DFT results

amorphous In-Ga-Zn oxide (In:Ga:Zn = 5:1:6), O atom (bonded to 1 In and 3 Zn; 3.11 Å from the defect) at interstitial H (charge -1; as a hydroxyl; nearest metals Zn at 2.2 Å, Zn at 2.4 Å, In at 2.5 Å, Zn at 2.7 Å and In at 2.7 Å); r2SCAN meta-GGA (remark: such values missed their lab check; a learned potential made the glass; it may ionize in a larger cell; metals trap two of the electrons, and in HSE06 such forms are almost never as stable as charge +1; the sign means little, as η is near 1); quadrupole coupling C_Q of ¹⁷O -3.44 MHz; field-gradient asymmetry η 0.92
bare Cu(100), Mo atom (in C5MoO5; bonded to 5 C, and to 4 Cu of the surface) of reacted Mo(CO)6 (split into C5MoO5 (on Cu) and CO (on Cu)), coverage 0.99 per nm²; r2SCAN+rVV10 (remark: other products may be lower); shortest bond length Mo-C 2.00 Å; longest bond length Mo-C 2.06 Å; bond length Mo-Cu (to the surface) 2.71 Å; height above the adsorbate-free surface's top heavy atom 2.1 Å